amorphous InGaZnO4 (cooled at 270 K/ps), Ga atom (neighbours O at 1.77, 1.85, 1.89 and 1.91 Å; nearest metal Ga at 2.98 Å; 2.09 Å from the defect) at an O vacancy (charge +2; the missing O was bonded to 1 In and 2 Ga; nearest metals Ga at 1.6 Å, Ga at 2.1 Å, In at 2.3 Å, In at 3.3 Å and Zn at 3.6 Å) | r²SCAN (remark: not checked against measurements; a learned potential made the glass; includes a lasting rearrangement of the glass; without the cell's charged background, about 0.2 eV higher per unit of positive charge; with the core hole its sign may differ) | initial-state contribution to the Ga 1s binding energy shift from the average over Ga atoms in the defect-free film 0.30 eV | initial-state Ga 1s core-level binding energy shift relative to the same atom in the defect-free structure 0.59 eV